Within GW (G₀W₀@r2SCAN), CsTaS₃ (space group P6₃mc) (start: r²SCAN) is found to have a calculated band gap of 1.49 eV.